Q: What does HSE06 hybrid DFT give for PdSiS₃ in #12?
A: The computed direct band gap is 2.61 eV.

Q: What does r2SCAN meta-GGA give for a (111) slab of Mn₄ZnGa₃ in #123?
A: The surface energy is 1.44 J m⁻².

Q: What does r2SCAN meta-GGA give for GeSi2N4 in I-42d?
A: The crystallographic density D_x is 4.34 g cm⁻³, the energy above the convex hull of competing phases is 81 meV/atom and the atomization energy per atom is 5.45 eV/atom.

Task: estimate the r2SCAN meta-GGA result for BaMnNi₃ZnGaGeAs in #129.
Answer: heat of formation -0.51 eV/atom

Q: What does r2SCAN meta-GGA give for LuCo in I41/amd?
A: The current spin polarization along the optimal direction is 36 %, the maximal altermagnetic spin-splitting energy is 0.61 eV, the avg. altermagnetic splitting ΔE_avg is 0.104 eV and the energy of the lowest non-altermagnetic order relative to the lowest altermagnetic order is 17.4 meV per magnetic atom.

Task: estimate the r²SCAN+DMFT at 600 K with a fixed double counting result for Zr₂Co₂NiCuIn₂ in #115 (double counting: fixed, bands: r2scan, kelvin: 600).
Answer: magnetic-ion character at the poorer band edge in DMFT, set to 0 if gapless or if a wide band determines the gap 0.00 %

Task: estimate the r2SCAN meta-GGA result for a (100) slab of MnFeB in #12.
Answer: WF 3.92 eV

Task: estimate the r²SCAN+rVV10 result for TiGeNbTe₄ in #2.
Answer: cell volume per atom 26.5 Å³/atom

Q: What does r²SCAN+rVV10 give for ScAl₄Bi₄ in #10 (spin-paired calculation)?
A: The heat of formation is -0.17 eV/atom.

Q: What does r2SCAN meta-GGA give for the (001) surface of Mn3Co3Ga2 in Pmmm?
A: The surface energy is 1.76 J m⁻².

Task: estimate the r2SCAN meta-GGA result for AuInHfO₅ in #160.
Answer: crystallographic density D_x 9.51 g cm⁻³, energy above the convex hull of competing phases 329 meV/atom, atomization energy per atom 5.03 eV/atom and total density of states (TDOS) at E_F 0.31 per eV per atom

Q: What does r²SCAN+U give for Mn₂V₃O₈ in #173?
A: The heat of formation is -2.34 eV/atom.

Q: What does r²SCAN+rVV10 give for RhZn₃As₃ in #12?
A: The heat of formation is -0.18 eV/atom.

Task: estimate the r²SCAN+rVV10 result for HgReCl₆ in #151.
Answer: G-modulus 6 GPa and tensile modulus 17 GPa

Q: What does r²SCAN+rVV10 give for Ir₂WTe₆ in #2?
A: The energy of exfoliation is 21.7 meV/Å².

Q: What does r²SCAN+rVV10 give for a (100) slab of Tl₉BiTe₆ in #87?
A: The surface energy is 0.35 J m⁻².

Q: What does r2SCAN meta-GGA give for AlRhO₃ in #194?
A: The cell volume per atom is 9.8 Å³/atom.

Q: What does HSE06 hybrid DFT give for ZnBeSiO₄ in #24?
A: The computed energy band gap is 6.00 eV.

Task: estimate the r²SCAN+rVV10 result for B8O3S6 in C2.
Answer: G-modulus 31 GPa and tensile modulus 75 GPa

Task: estimate the r2SCAN meta-GGA result for a (010) slab of CdBeSe₂ in #33.
Answer: E_vac − E_VBM 6.13 eV

Task: estimate the HSE06 hybrid DFT result for BeB9O13(OH)3 in P1.
Answer: computed energy band gap 9.38 eV

Task: estimate the r2SCAN meta-GGA result for the (01-12) surface of ScTi3Co3Pd9 in R-3m.
Answer: surface energy 1.79 J m⁻²

Q: What does r2SCAN meta-GGA give for LiMnTaS₃ in #156?
A: The largest atom-resolved magnetic moment is 3.91 Bohr magnetons, the saturation magnetic polarisation J_s is 0.00 T and the min(E_non-FM) − E_FM is -246 meV per magnetic atom.

Q: What does r2SCAN meta-GGA give for the (10-14) surface of TiWC2 in R-3m?
A: The surface energy is 1.49 J m⁻².